First-principles data

[r2SCAN+D3(BJ)] Zr3SSe5 (P3m1, No. 156): formation enthalpy = -1.63 eV per atom
[SOGGA] HfCo2Ga (Fm-3m, No. 225): formation enthalpy = -0.54 eV per atom
[LDA] Ag8SF6 (R-3, No. 148) (remark: doubtful: it includes the strain energy of another functional's geometry): formation enthalpy = -0.85 eV per atom
[r2SCAN+D3(BJ)] LaAu4In (F-43m, No. 216) (remark: doubtful: it includes the strain energy of another functional's geometry): formation enthalpy = -0.52 eV per atom
[r²SCAN] BaAlSnH (P3m1, No. 156): formation enthalpy = -0.62 eV per atom
[r²SCAN] HfTa3In8 (I4/mmm, No. 139): formation enthalpy = -0.03 eV per atom
[r2SCAN+rVV10] Zn2OS (Pmmn): formation enthalpy = -1.13 eV per atom
[r²SCAN] TaNi5 (F-43m, No. 216): formation enthalpy = -0.21 eV per atom
[PBEsol+D3(BJ)] ordered AlP0.6Sb0.4 (R3m, No. 160) (remark: doubtful: it includes the strain energy of another functional's geometry): formation enthalpy = -0.24 eV per atom
[PBEsol] Ta3Sn (P4/mmm): formation enthalpy = -0.02 eV per atom
[MACE-MPA-0 (machine-learned potential)] Ni2Ag2SnSb (P4mm, No. 99): formation enthalpy = 0.01 eV per atom
[LDA] Ag2HgGeSe3Te (Cm, No. 8) (remark: doubtful: it includes the strain energy of another functional's geometry): formation enthalpy = -0.10 eV per atom
[PET-OMat-S (machine-learned potential)] HfTeH2 (I4mm, No. 107): formation enthalpy = -0.54 eV per atom
[HSE06] TiRuAl4 (Cmmm): formation enthalpy = -0.36 eV per atom
[LDA] HfZrSi (Ima2) (remark: doubtful: it includes the strain energy of another functional's geometry): formation enthalpy = -0.80 eV per atom
[r2SCAN+rVV10] BaPdIn (P-6m2): formation enthalpy = -0.60 eV per atom
[PBEsol] Cs2PtP2 (Cmcm, No. 63): formation enthalpy = -0.56 eV per atom
[PBEsol] ZnAl6SnN8 (P-42m): formation enthalpy = -1.06 eV per atom
[r2SCAN+D3(BJ)] ordered K0.5Na0.5ZnP (P-3m1, No. 164) (remark: doubtful: it includes the strain energy of another functional's geometry): formation enthalpy = -0.58 eV per atom
[SevenNet-l3i5+D3(BJ) (machine-learned potential)] MgSnN2 (magnesium tin nitride) (Cm, No. 8): formation enthalpy = -0.46 eV per atom
[AM05] RuRh3 (P-6m2, No. 187): formation enthalpy = 0.02 eV per atom
[rVV10] TiClBr3 (Cc): formation enthalpy = -1.55 eV per atom
[mBEEF] ordered Ba0.5Sr1.5MgAs1.5P0.5 (Cm, No. 8): formation enthalpy = -1.19 eV per atom
[r²SCAN] MgRhAgGa (F-43m, No. 216): formation enthalpy = -0.36 eV per atom